First-principles data

HSE06 on r2SCAN geometries run on amorphous InGaZnO4 of low density (4.75 g/cm³), O atom (bonded to 2 In and 2 Zn at 1.98 to 2.16 Å), defect-free, quenched sample 6 (remark: such values missed their lab check; a learned potential made the glass) finished: ¹⁷O QCC (C_Q) = 2.23 MHz